Computed values

r2SCAN meta-GGA gives the RbNa₂TaSe₄ (100) surface (No. 121) (film thickness 15.1 Å) an ionization potential of 6.05 eV.
HSE06 hybrid DFT predicts that the (100) surface of CsRbCaCl4 (I4mm) (10.6 Å film) has an ionization potential of 7.03 eV.
DFT (PBEsol) predicts that the SrAg₂GeS₄ (001) surface (No. 23) (film thickness 3.8 Å) has an ionization potential of 5.67 eV.
r2SCAN meta-GGA predicts that the Mg₂HgZnTe₄ (11-20) surface (No. 156) (film thickness 9.0 Å) has an ionization potential of 5.70 eV.
BEEF-vdW gives the CsLaTe₂ (11-20) surface (No. 166) (film thickness 14.1 Å) an ionization potential of 4.41 eV.
MS-PBEl predicts that the LuSF (11-20) surface (No. 166) (film thickness 7.8 Å) has an ionization potential of 5.56 eV.
HISS gives an ultrathin sheet of W₂S₃Te (remark: doubtful: the k-mesh, or the interpolation on it, may be too coarse) an ionization potential of 6.41 eV.
HSE06@PBE gives an ultrathin sheet of Hf₂ZrSe₆ (No. 12) (N = 2 layers) an ionization potential of 5.98 eV.
TM gives the (100) surface of Li2BaAs2 (I4/mmm) (9.0 Å film) an ionization potential of 2.88 eV.
r2SCAN meta-GGA gives the Na₂ZnPH (100) surface (No. 11) (film thickness 12.0 Å) an ionization potential of 2.24 eV.
rSCAN predicts that the CaBiS₂Br (110) surface (No. 12) (film thickness 7.7 Å) has an ionization potential of 6.32 eV.
r2SCAN meta-GGA predicts that a neutral oxygen vacancy (next to 2 Ge and 1 Pd) in a sheet of Pd₂GeO₆ (simulation box of 27 atoms) (remark: doubtful) has an ionization potential of 6.98 eV.